DFT results

## ZrSi2 (Cmcm), +3% uniaxial strain along [100]
HSE results
remark: without LO-TO splitting
highest optical phonon frequency at Γ: 441 cm⁻¹

## ZnMgTe2 (P-4m2), under biaxial strain of +0.5% in the (100) plane
PET-OMat-S (machine-learned potential) results
strain-induced change in total energy: 0.386 meV atom⁻¹
average in-plane stress (tensile positive): 0.366 GPa